Computed values

BF₃ on CH₃-terminated Si(111), all top-layer Si dangling bonds capped by CH₃, coverage 0.87 per nm², reacted: split into BCH3F2 (with CH3 from the surface, unbound) and F (on Si), 1 B-F bond opened
functional: rev-vdW-DF2//r2SCAN+rVV10
remark: not checked against measurements; other products may be lower
reactive adsorption energy from the gas (negative if exothermic): -0.38 eV

SiMe3F adsorbed on bare RuAl(110), coverage 1.00 per nm², reacted: split into SiC2H6F (on Ru) and CH3 (on Ru), 1 Si-C bond opened
functional: rev-vdW-DF2
remark: the same calculation in r2SCAN+rVV10 missed its lab check; other products may be lower
reactive adsorption energy from the gas (negative if exothermic): -0.90 eV